Calculated properties

Within r2SCAN, BeZnGa₄SnGeP₈ in P4̄2₁m, tetragonal is found to have a misfit strain for the best symmetry-preserving match to Si(001) of 0.0 %, a minimal coincident interface area (MCIA) with Si(001) at 2% tolerance of 30 Å², an epitaxial strain on Si(001) (best simple symmetry-preserving lattice match) of 0.0 % and a misfit strain for the best simple lattice match to Si(001) of 0.0 %.

ZnSbP in P4₁, tetragonal was studied in r2SCAN, where its misfit strain for the best symmetry-preserving match to Si(001) equals 1.3 %, its minimal coincident interface area (MCIA) with Si(001) at 2% tolerance equals 30 Å², its epitaxial strain on Si(001) (best simple symmetry-preserving lattice match) equals 1.3 % and its misfit strain for the best simple lattice match to Si(001) equals 1.3 %.

BeZn2P2 in P42/nmc was studied in r2SCAN, where its misfit strain for the best symmetry-preserving match to Si(001) equals 1.4 %, its minimal coincident interface area (MCIA) with Si(001) at 2% tolerance equals 59 Å², its epitaxial strain on Si(001) (best simple symmetry-preserving lattice match) equals 1.4 % and its misfit strain for the best simple lattice match to Si(001) equals 1.4 %.